Relaxed structures from a DFT study of EtOH adsorbed on bare zinc-blende ZnS(110)

They can include metastable forms and reference structures, such as a clean host or a free molecule. Learned potentials proposed many of the starting structures, and made any amorphous part.

A slab (C2H6OS30Zn30), relaxed in r2SCAN+rVV10 with the first 24 atoms held:
69
Lattice="11.3905 0 0 0 10.7391 0 0 0 29" pbc="T T F"
S 1.899 3.935 5
S 5.695 3.935 5.001
S 9.492 3.935 5
S 1.899 9.304 5
S 5.695 9.304 5.001
S 9.492 9.304 5
Zn 0 5.002 5.55
Zn 3.797 5.002 5.551
Zn 7.594 5.002 5.551
Zn 0 10.371 5.551
Zn 3.797 10.371 5.551
Zn 7.594 10.371 5.551
S 0 1.351 7.039
S 3.797 1.351 7.039
S 7.594 1.351 7.039
Zn 1.899 2.704 6.959
Zn 5.695 2.704 6.959
Zn 9.492 2.704 6.959
S 0 6.721 7.039
S 3.797 6.72 7.039
S 7.594 6.72 7.039
Zn 1.899 8.074 6.959
Zn 5.695 8.073 6.959
Zn 9.492 8.074 6.959
S 1.9 4.006 8.931
S 5.689 4.005 8.937
S 9.489 4.015 8.923
Zn 0.005 5.37 8.926
Zn 3.792 5.378 8.939
Zn 7.584 5.371 8.932
S 1.903 9.373 8.931
S 5.697 9.369 8.937
S 9.488 9.371 8.926
Zn 0 10.725 8.935
Zn 3.799 10.736 8.933
Zn 7.593 10.737 8.935
S 7.598 1.346 10.837
S 11.387 1.331 10.809
S 3.794 1.351 10.829
S 0.004 6.739 10.808
S 3.779 6.735 10.834
S 7.6 6.712 10.832
Zn 1.879 2.684 10.886
Zn 5.697 2.692 10.899
Zn 9.511 2.683 10.854
Zn 1.878 8.124 10.932
Zn 5.694 8.066 10.912
Zn 9.498 8.096 10.908
Zn 0.031 5.028 12.273
Zn 3.811 5.005 12.297
Zn 7.591 4.99 12.306
Zn 3.78 10.37 12.32
Zn 7.597 10.351 12.322
Zn 11.344 10.578 12.595
S 9.528 3.936 12.832
S 1.905 3.936 12.851
S 5.699 3.924 12.869
S 1.869 9.348 12.879
S 5.682 9.306 12.864
S 9.481 9.278 12.86
H 10.757 2.104 13.793
O 11.072 1.237 14.103
H 1.591 1.511 14.874
C 0.568 1.393 15.241
H 0.681 10.012 15.578
H 0.282 2.31 15.759
C 0.422 0.181 16.124
H 10.79 0.09 16.491
H 1.097 0.265 16.978

A slab (C2H6OS30Zn30), relaxed in r2SCAN+rVV10 with the first 24 atoms held:
69
Lattice="11.3905 0 0 0 10.7391 0 0 0 29" pbc="T T F"
S 1.899 3.935 5
S 5.695 3.935 5.001
S 9.492 3.935 5
S 1.899 9.304 5
S 5.695 9.304 5.001
S 9.492 9.304 5
Zn 0 5.002 5.55
Zn 3.797 5.002 5.551
Zn 7.594 5.002 5.551
Zn 0 10.371 5.551
Zn 3.797 10.371 5.551
Zn 7.594 10.371 5.551
S 0 1.351 7.039
S 3.797 1.351 7.039
S 7.594 1.351 7.039
Zn 1.899 2.704 6.959
Zn 5.695 2.704 6.959
Zn 9.492 2.704 6.959
S 0 6.721 7.039
S 3.797 6.72 7.039
S 7.594 6.72 7.039
Zn 1.899 8.074 6.959
Zn 5.695 8.073 6.959
Zn 9.492 8.074 6.959
S 1.9 4.011 8.927
S 5.698 4.003 8.937
S 9.49 4.006 8.93
Zn 3.802 5.371 8.933
Zn 7.595 5.374 8.935
Zn 11.387 5.368 8.925
S 1.902 9.372 8.926
S 5.692 9.369 8.937
S 9.487 9.373 8.93
Zn -0.001 10.726 8.937
Zn 3.796 10.737 8.935
Zn 7.591 10.736 8.934
S 3.792 1.347 10.835
S 7.596 1.349 10.833
S 11.389 1.328 10.816
S 3.786 6.711 10.834
S 7.604 6.733 10.826
S 11.389 6.739 10.804
Zn 1.876 2.681 10.864
Zn 5.693 2.692 10.9
Zn 9.51 2.684 10.883
Zn 1.891 8.1 10.91
Zn 5.69 8.065 10.91
Zn 9.508 8.114 10.924
Zn 3.79 4.987 12.309
Zn 7.572 5.01 12.294
Zn 11.373 5.03 12.271
Zn 3.789 10.355 12.321
Zn 7.607 10.359 12.318
Zn 0.024 10.561 12.588
S 1.862 3.926 12.845
S 9.487 3.949 12.841
S 5.688 3.925 12.869
S 1.903 9.289 12.862
S 5.701 9.304 12.863
S 9.509 9.322 12.877
H 0.461 2.058 13.887
O 0.154 1.175 14.159
H 9.561 1.607 14.614
C 10.477 1.309 15.131
H 10.343 0.307 15.538
H 11.003 3.298 15.753
C 10.854 2.309 16.193
H 0.378 2.008 16.706
H 10.051 2.389 16.928

A slab (C2H6OS30Zn30), relaxed in r2SCAN+rVV10 with the first 24 atoms held:
69
Lattice="11.3905 0 0 0 10.7391 0 0 0 29" pbc="T T F"
S 1.899 3.935 5
S 5.695 3.935 5.001
S 9.492 3.935 5
S 1.899 9.304 5
S 5.695 9.304 5.001
S 9.492 9.304 5
Zn 0 5.002 5.55
Zn 3.797 5.002 5.551
Zn 7.594 5.002 5.551
Zn 0 10.371 5.551
Zn 3.797 10.371 5.551
Zn 7.594 10.371 5.551
S 0 1.351 7.039
S 3.797 1.351 7.039
S 7.594 1.351 7.039
Zn 1.899 2.704 6.959
Zn 5.695 2.704 6.959
Zn 9.492 2.704 6.959
S 0 6.721 7.039
S 3.797 6.72 7.039
S 7.594 6.72 7.039
Zn 1.899 8.074 6.959
Zn 5.695 8.073 6.959
Zn 9.492 8.074 6.959
S 1.902 4.016 8.921
S 5.7 4.004 8.937
S 9.49 4.005 8.932
Zn 3.807 5.372 8.932
Zn 7.598 5.376 8.937
Zn 11.384 5.37 8.927
S 1.9 9.372 8.928
S 5.693 9.369 8.937
S 9.487 9.371 8.93
Zn 3.797 10.735 8.933
Zn 7.592 10.736 8.934
Zn 11.387 10.726 8.937
S 3.793 1.348 10.832
S 7.596 1.347 10.831
S 11.387 1.335 10.811
Zn 1.878 2.683 10.849
S 3.789 6.715 10.832
S 7.609 6.733 10.83
S 11.388 6.733 10.813
Zn 5.696 2.692 10.9
Zn 9.504 2.689 10.894
Zn 1.888 8.094 10.907
Zn 5.698 8.066 10.91
Zn 9.512 8.117 10.929
Zn 3.801 4.99 12.302
Zn 7.582 5.006 12.298
Zn 11.352 5.02 12.28
Zn 3.804 10.349 12.307
Zn 7.621 10.368 12.327
Zn 0.032 10.579 12.59
S 1.866 3.933 12.83
S 5.69 3.925 12.868
S 9.479 3.933 12.859
S 1.913 9.29 12.859
S 5.712 9.306 12.864
S 9.525 9.331 12.877
H 0.673 2.087 13.717
O 0.251 1.283 14.075
H 1.908 0.649 15.165
C 0.876 0.969 15.345
H 0.08 9.71 15.414
H 0.888 1.885 15.939
C 0.077 10.622 16.013
H 10.435 0.199 16.161
H 0.515 10.389 16.984

A slab (C2H6OS30Zn30), relaxed in r2SCAN+rVV10 with the first 24 atoms held:
69
Lattice="11.3905 0 0 0 10.7391 0 0 0 29" pbc="T T F"
S 1.899 3.935 5
S 5.695 3.935 5.001
S 9.492 3.935 5
S 1.899 9.304 5
S 5.695 9.304 5.001
S 9.492 9.304 5
Zn 0 5.002 5.55
Zn 3.797 5.002 5.551
Zn 7.594 5.002 5.551
Zn 0 10.371 5.551
Zn 3.797 10.371 5.551
Zn 7.594 10.371 5.551
S 0 1.351 7.039
S 3.797 1.351 7.039
S 7.594 1.351 7.039
Zn 1.899 2.704 6.959
Zn 5.695 2.704 6.959
Zn 9.492 2.704 6.959
S 0 6.721 7.039
S 3.797 6.72 7.039
S 7.594 6.72 7.039
Zn 1.899 8.074 6.959
Zn 5.695 8.073 6.959
Zn 9.492 8.074 6.959
S 1.901 4.005 8.932
S 5.692 4.004 8.937
S 9.49 4.016 8.921
Zn 0.007 5.37 8.927
Zn 3.794 5.375 8.937
Zn 7.585 5.373 8.933
S 1.905 9.371 8.929
S 5.699 9.369 8.936
S 9.491 9.371 8.929
Zn 0.005 10.726 8.937
Zn 3.8 10.736 8.934
Zn 7.595 10.735 8.932
S 0.005 1.335 10.81
S 3.797 1.348 10.83
S 7.6 1.348 10.832
Zn 9.515 2.683 10.849
S 0.004 6.732 10.813
S 3.785 6.732 10.829
S 7.604 6.715 10.833
Zn 1.888 2.69 10.894
Zn 5.696 2.692 10.899
Zn 1.881 8.116 10.927
Zn 5.695 8.066 10.91
Zn 9.505 8.095 10.91
Zn 0.041 5.019 12.281
Zn 3.811 5.007 12.297
Zn 7.592 4.989 12.302
Zn 7.59 10.35 12.308
Zn 3.773 10.368 12.325
Zn 11.362 10.58 12.589
S 9.527 3.932 12.831
S 1.915 3.933 12.859
S 5.702 3.925 12.868
S 1.869 9.33 12.873
S 5.681 9.306 12.864
S 9.481 9.292 12.862
H 10.71 2.082 13.726
O 11.152 1.284 14.073
H 9.54 0.64 15.223
C 10.575 0.966 15.365
H 11.381 9.71 15.409
H 10.58 1.882 15.959
C 0.015 10.624 16.003
H 1.053 0.205 16.105
H 11.01 10.394 16.993
